Simulation summary

r²SCAN gives O3-NaCoO2 (R-3m) a computed Eg (direct) of 1.822 eV.

GGA-PBEsol predicts that CaAl3Ge (P1) has a cell parameter a of 4.148 Å, a cell parameter along the b axis of 4.366 Å and a c-axis lattice parameter of 6.292 Å.

GGA-PBEsol gives a germanium substitutional on indium (Ge(In)) in NaCl-type indium arsenide (1 in 16) (remark: doubtful) an energy of substitution of 0.2 eV.

PET-OMat-S (machine-learned potential) gives neutral antisite aluminum on the indium sublattice (Al(In)) (site 1 of 2) in Al3Ga2In2N7 (Cm) (28-atom cell, from the pure elements) an E_form of -3.1 eV.